With HSE03, we obtain for Al3PAs2 (space group P3m1) a computed bandgap of 1.88 eV.
Calculations on the (110) surface of α-CsCl (space group Pm-3m) (11.2 Å film) with PBE+D4 yield a computed bandgap of 4.35 eV. When bulk CsCl (Pm-3m) is measured, the band gap is 8.3 eV.
Calculations on In5Ga2N7 (space group R3m) with GFN1-xTB (tight binding) yield a modulus of rigidity (Hill average) of 34.32 GPa, a Hill-averaged Young's modulus of 90.31 GPa, an elastic constant C11 of 128.0 GPa, an elastic constant C12 of 57.52 GPa, an elastic constant C13 of 55.46 GPa and an elastic constant C33 of 143.2 GPa.
Calculations on the (11-20) surface of TaAl (space group P-6m2) (4.4 Å film) with r2SCAN (remark: doubtful: it includes the strain energy of another functional's geometry) yield a specific surface energy of 2.06 J/m2.
Calculations on the point defect As_Ge (next to 1 Si and 3 Sn) in Si2GeSn (space group P3m1) (1 out of 8) with optB86b-vdW (remark: doubtful: it includes the strain energy of another functional's geometry) yield a substitution energy E_sub of 0.11 eV.
With PBEsol, we obtain for the (100) face of TaNbN2 (space group Imm2) (7.3 Å thick) a specific surface energy of 3.32 J/m2.
Calculations on a neutral O vacancy (site 5 of 6) in Mg5ZnO6 (space group Amm2) (48-atom cell, from the pure elements) with PBEsol yield a defect formation enthalpy ΔHf of 5.55 eV.
Calculations on In2PAs (space group R3m) (biaxial ε∥ = +3% in (0001) ∥ {111}_cubic) with PBE yield a unit cell dimension a of 4.412 Å and a unit-cell edge length c of 20.72 Å.
With PET-OMat-S+D3(BJ) (machine-learned potential), we obtain for Ga2TeS (space group P-6m2) an E_f of -0.45 eV/atom.
With MACE-MPA-0 (machine-learned potential), we obtain for chalcopyrite AgInSe2 (space group I-42d) an E_f of -0.44 eV/atom. Experiment gives it a formation enthalpy of -241.8 kJ/mol.
Calculations on the neutral point defect Va_Ta in C15 TaV2 (space group Fd-3m) (cell size N_atoms = 24) with PBEsol yield a density of states within about 0.4 eV of the Fermi energy of 1.205 states/eV per atom.
Calculations on Mg2Zn2S3Se (space group Amm2) with PBE yield a density ρ of 3.275 g/cm3, an average nearest-neighbor distance of 2.413 Å, a unit cell dimension a of 3.977 Å, a length of lattice vector b of 7.990 Å, a unit-cell edge length c of 11.31 Å and an average distance from Zn to its 4 nearest neighbors of 2.407 Å.
Calculations on the (11-20) surface of Ga2AlP3 (space group P3m1) (7.7 Å film) with WC yield a VBM depth below vacuum of 5.33 eV.
With PBEsol, we obtain for the (100) face of BaCaZr2O6 (space group Imm2) (8.8 Å thick) a conduction band minimum below the vacuum level of 2.41 eV.
With LDA, we obtain for the (10-10) face of TaMoN2 (space group P-3m1) (10.0 Å thick) (remark: doubtful: it includes the strain energy of another functional's geometry) a specific surface energy of 2.43 J/m2.
With PET-MAD-S 1.6 (machine-learned potential), we obtain for InGaNSb (space group R3m) a lowest optical-branch frequency at the BZ center (negative for an imaginary mode) of 64.27 cm^-1.